Crystal  Space group  Case  Method  Remark  Result
Ga5AlPAs5  P3m1  -  revPBE  doubtful: it includes the strain energy of another functional's geometry  E_form -0.4 eV atom⁻¹
Mo₄SSe₇  Cm  +0.8% uniaxial deformation along [010]  PET-OMat-S+D3(BJ) (machine-learned potential)  -  strain energy Es 0.633 meV/atom; stress along the uniaxial loading direction (positive for tension) 1.267 GPa